First-principles data

HSE06 predicts that the (112̄0) facet of Pb₂CdSnTe₄ in R3m (11.2 Å thick film) has an electron affinity of 3.91 eV. r2SCAN predicts that Sn₄Cd₄S₄Te₃Se in Fmm2 has a density of states within about 0.4 eV of the Fermi level of 0.116 states/eV per atom.